* α-cristobalite SiO₂(101) surface with 4.9 single silanol groups per nm², band of the Si-O stretch of O bonded to Hf and Si (mixed with the Hf-O stretch of O bonded to Hf and Si; one mode per cell) at the reacting site before the step Hf-O-H* + TiCl4 → Hf-O-TiCl3* + HCl (earlier: HfCl4 binds at O-H and loses Cl as HCl, then H2O replaces the grafted group's Cl with OH, releasing HCl (three times)), 1.6 nm² surface cell: rev-vdW-DF2 (remark: such values missed their lab check in r2SCAN+rVV10) wave number (harmonic) 1021 1/cm
* hydroxylated (1̄11) surface of monoclinic HfO₂ with 2.3 terminal OH/nm² and 2.3 bridging OH/nm², band of the symmetric Mo-F stretch of F bonded to Mo (one mode per cell) at the reacting site after the step O-H* + MoF6 → O-MoF5* + HF, 1.3 nm² surface cell: PBEsol (remark: such values missed their lab check in r2SCAN+rVV10; other bonds also changed, which the equation doesn't show; the product may have lower forms) wave number (harmonic) 692 1/cm